First-principles data

With HSE06 hybrid DFT, we obtain for Cl on O's site in amorphous In-Ga-Zn oxide (In:Ga:Zn = 3:2:1) (at an O site originally bonded to Ga at 1.97 Å, In at 2.12 Å, In at 2.19 Å, In at 2.22 Å, Fermi level at the conduction band minimum, against ½Cl2 and ½O2) (remark: a learned potential made the glass; not checked against measurements; one site in one model) a formation energy in charge state +1 of 2.08 eV and a formation energy in charge state -1 of 4.39 eV.
With r2SCAN+rVV10//rev-vdW-DF2, we obtain for H adatom on Ru(0001) precovered with 13.8 H atoms per nm² (cell cross-section 1.02 nm^2) (remark: the same calculation in rev-vdW-DF2 missed its lab check on clean surfaces) an E_f [reference species: H₂(g)] of -0.60 eV and a shift in adsorption energy vs. the clean surface (positive if weaker) of 0.13 eV.
With HSE06 (relaxed in HSE06), we obtain for F_O in amorphous In-Ga-Zn-O (In:Ga:Zn = 3:1:1) (in place of an O atom that had three In neighbors at 2.09, 2.12 and 2.15 Å, Fermi level at the bottom of the conduction band, with 1/2 F₂ and 1/2 O₂ as references) (remark: a learned potential made the glass; not checked against measurements; one site in one model) a formation energy in charge state +1 of -1.66 eV.
Calculations on Cu(CH3N(CH3)CH2C(CH3)O)(dmap) adsorbed on Al-terminated θ-CuAl2(001) (dmap: 1-dimethylamino-2-propoxide) with optB88-vdW//rev-vdW-DF2 (remark: the same calculation in rev-vdW-DF2 missed its lab check; a bond is so stretched that an adsorbate may be little more than its pieces; some starts fell apart, so it may be short-lived) yield a ΔE_f (vs. Cu(s), CH₄(g), H₂O(g), NH₃(g), H₂(g)) of 5.58 eV.
With r2SCAN+rVV10//rev-vdW-DF2, we obtain for Ta(NH₂)I₅* on the N-terminated ε-TaN(10-11) surface (remark: the same calculation in rev-vdW-DF2 missed its lab check; some starts fell apart, so it may be short-lived) a formation energy w.r.t. Ta(s) + HI(g) + NH₃(g) + H₂(g) of -8.80 eV.
With RPBE//rev-vdW-DF2, we obtain for the CHCH(CH)O/Ir(211) adsorption system (remark: the same calculation in rev-vdW-DF2 missed its lab check) a formation energy E_f with respect to gaseous CH₄, H₂O and H₂ of 4.47 eV.
With DD-PBE0, we obtain for interstitial Cl in amorphous In-Ga oxide (In:Ga = 3:1) (at a site where it rests at charge -1 as a chloride ion, with Cl bonded to In at 2.58 Å, In at 2.63 Å, In at 2.69 Å, In at 2.95 Å, Fermi level at the conduction band minimum, against ½Cl2) (remark: a learned potential made the glass; not checked against measurements; one site in one model; includes a lasting rearrangement of the glass) a formation energy in charge state -1 of -0.38 eV.
With r2SCAN meta-GGA, we obtain for ruthenium vacancy defect in the amorphous phase of Ru₇₂B₂₈ (unweighted average over sites) (remark: not checked against measurements; a learned potential made the glass; sites were chosen for an easy hop of the host's atom) an energy of formation with respect to bulk Ru of 1.41 eV.